{"compound": "Na2Tl2OBr2", "space_group": "I4/mmm", "method": "rev-vdW-DF2", "atomic volume [Å^3/atom]": 27}
{"compound": "CsBaBi", "space_group": "P4/nmm", "method": "r2SCAN+rVV10", "atomic volume [Å^3/atom]": 54}
{"compound": "strontium calcium oxide SrCa4O5", "space_group": "I4/m, no. 87", "method": "GW (G₀W₀@r2SCAN)", "calculated VBM–CBM gap [eV]": 6.3}
{"compound": "clinoenstatite (MgSiO3)", "space_group": "P2_1/c, no. 14", "method": "r2SCAN", "magnetic moment per atom [μ_B/atom]": 0.0}